With r2SCAN, we obtain for Ti2TaNb (F-43m) an absorption of a small sphere in water (400 to 700 nm) of 16 μm²/μm³ and an absorption of a small sphere in water (700 to 1350 nm) of 5.1 μm²/μm³. Calculations on ThNiSi (#109) with r2SCAN yield an absorption of a small sphere in water (400 to 700 nm) of 14 μm²/μm³ and an absorption of a small sphere in water (700 to 1350 nm) of 6.2 μm²/μm³. With r2SCAN, we obtain for Nb$_6$C$_5$O (#12) an absorption of a small sphere in water (400 to 700 nm) of 21 μm²/μm³ and an absorption of a small sphere in water (700 to 1350 nm) of 4.1 μm²/μm³. Calculations on Sc3Pd2Zn4 (C2/m) with r2SCAN yield an absorption of a small sphere in water (400 to 700 nm) of 19 μm²/μm³ and an absorption of a small sphere in water (700 to 1350 nm) of 5.6 μm²/μm³. With r2SCAN, we obtain for Ni$_2$PtSi (#123) an absorption of a small sphere in water (400 to 700 nm) of 13 μm²/μm³ and an absorption of a small sphere in water (700 to 1350 nm) of 2.0 μm²/μm³. Calculations on YFeIr (#74) with r2SCAN yield an absorption of a small sphere in water (400 to 700 nm) of 13 μm²/μm³ and an absorption of a small sphere in water (700 to 1350 nm) of 5.0 μm²/μm³. Calculations on Pa7Tl (Fm-3m) with r2SCAN yield an absorption of a small sphere in water (400 to 700 nm) of 9.7 μm²/μm³ and an absorption of a small sphere in water (700 to 1350 nm) of 2.6 μm²/μm³. With r2SCAN, we obtain for Ti$_6$CoSe$_2$ (#189) an absorption of a small sphere in water (400 to 700 nm) of 13 μm²/μm³ and an absorption of a small sphere in water (700 to 1350 nm) of 3.8 μm²/μm³. Calculations on MoFeRuZn (#216) with r2SCAN yield an absorption of a small sphere in water (400 to 700 nm) of 8.8 μm²/μm³ and an absorption of a small sphere in water (700 to 1350 nm) of 3.7 μm²/μm³. Calculations on Mn$_2$CuGa$_4$ (#139) with r2SCAN yield an absorption of a small sphere in water (400 to 700 nm) of 18 μm²/μm³ and an absorption of a small sphere in water (700 to 1350 nm) of 6.5 μm²/μm³. With r2SCAN, we obtain for Sc$_2$CBi (#166) an absorption of a small sphere in water (400 to 700 nm) of 17 μm²/μm³ and an absorption of a small sphere in water (700 to 1350 nm) of 4.5 μm²/μm³. With r2SCAN, we obtain for Hf$_2$ZnGe$_2$ (#12) an absorption of a small sphere in water (400 to 700 nm) of 12 μm²/μm³ and an absorption of a small sphere in water (700 to 1350 nm) of 4.5 μm²/μm³. With r2SCAN, we obtain for InNb4O5F (P4/mmm) an absorption of a small sphere in water (400 to 700 nm) of 13 μm²/μm³ and an absorption of a small sphere in water (700 to 1350 nm) of 3.1 μm²/μm³. Calculations on La$_2$Pd$_2$Bi (#127) with r²SCAN+rVV10 yield an absorption of a small sphere in water (400 to 700 nm) of 14 μm²/μm³ and an absorption of a small sphere in water (700 to 1350 nm) of 5.7 μm²/μm³. With r2SCAN, we obtain for Ag$_3$Au$_4$Al (#123) an absorption of a small sphere in water (400 to 700 nm) of 25 μm²/μm³ and an absorption of a small sphere in water (700 to 1350 nm) of 2.2 μm²/μm³. With r2SCAN, we obtain for Nb$_2$W$_3$Mo$_3$ (#71) an absorption of a small sphere in water (400 to 700 nm) of 11 μm²/μm³ and an absorption of a small sphere in water (700 to 1350 nm) of 4.0 μm²/μm³. With r2SCAN, we obtain for Ru$_2$ZnAl$_3$ (#123) an absorption of a small sphere in water (400 to 700 nm) of 15 μm²/μm³ and an absorption of a small sphere in water (700 to 1350 nm) of 6.8 μm²/μm³. Calculations on Cu$_2$Ag$_5$Au$_4$ (#10) with r2SCAN yield an absorption of a small sphere in water (400 to 700 nm) of 30 μm²/μm³ and an absorption of a small sphere in water (700 to 1350 nm) of 2.4 μm²/μm³. With r2SCAN, we obtain for Ca2AgSi3 (Fmmm) an absorption of a small sphere in water (400 to 700 nm) of 10 μm²/μm³ and an absorption of a small sphere in water (700 to 1350 nm) of 5.8 μm²/μm³. Calculations on YAu$_2$Si (#63) with r2SCAN yield an absorption of a small sphere in water (400 to 700 nm) of 12 μm²/μm³ and an absorption of a small sphere in water (700 to 1350 nm) of 6.2 μm²/μm³. With r2SCAN, we obtain for NbPd$_6$Bi (#123) an absorption of a small sphere in water (400 to 700 nm) of 11 μm²/μm³ and an absorption of a small sphere in water (700 to 1350 nm) of 3.7 μm²/μm³. Calculations on HfVAl$_6$ (#123) with r2SCAN yield an absorption of a small sphere in water (400 to 700 nm) of 7.9 μm²/μm³ and an absorption of a small sphere in water (700 to 1350 nm) of 3.5 μm²/μm³. Calculations on Ag$_5$Al$_4$ (#2) with r2SCAN yield an absorption of a small sphere in water (400 to 700 nm) of 9.7 μm²/μm³ and an absorption of a small sphere in water (700 to 1350 nm) of 3.3 μm²/μm³. With r2SCAN, we obtain for La$_2$Pd$_4$Ge$_3$Sb (#115) an absorption of a small sphere in water (400 to 700 nm) of 23 μm²/μm³ and an absorption of a small sphere in water (700 to 1350 nm) of 7.2 μm²/μm³. With r2SCAN, we obtain for Zr$_2$Ag (#12) an absorption of a small sphere in water (400 to 700 nm) of 14 μm²/μm³ and an absorption of a small sphere in water (700 to 1350 nm) of 4.5 μm²/μm³. Calculations on La$_5$In$_4$Ga (#123) with r2SCAN yield an absorption of a small sphere in water (400 to 700 nm) of 18 μm²/μm³ and an absorption of a small sphere in water (700 to 1350 nm) of 4.0 μm²/μm³. With r2SCAN, we obtain for La$_2$Pd$_3$InAl$_4$ (#115) an absorption of a small sphere in water (400 to 700 nm) of 24 μm²/μm³ and an absorption of a small sphere in water (700 to 1350 nm) of 6.3 μm²/μm³. Calculations on SrInSi (P63/mmc) with r2SCAN yield an absorption of a small sphere in water (400 to 700 nm) of 13 μm²/μm³ and an absorption of a small sphere in water (700 to 1350 nm) of 5.7 μm²/μm³. With r2SCAN, we obtain for HfIrPtCu (#47) an absorption of a small sphere in water (400 to 700 nm) of 7.7 μm²/μm³ and an absorption of a small sphere in water (700 to 1350 nm) of 2.1 μm²/μm³. Calculations on MgCu$_4$Au (#216) with r2SCAN yield an absorption of a small sphere in water (400 to 700 nm) of 21 μm²/μm³ and an absorption of a small sphere in water (700 to 1350 nm) of 2.5 μm²/μm³. With r2SCAN, we obtain for VMo4Si3 (I4/mcm) an absorption of a small sphere in water (400 to 700 nm) of 11 μm²/μm³ and an absorption of a small sphere in water (700 to 1350 nm) of 3.9 μm²/μm³. Calculations on Cu(O2)F (C2221) with r²SCAN+rVV10 yield an absorption of a small sphere in water (400 to 700 nm) of 43 μm²/μm³ and an absorption of a small sphere in water (700 to 1350 nm) of 8.6 μm²/μm³.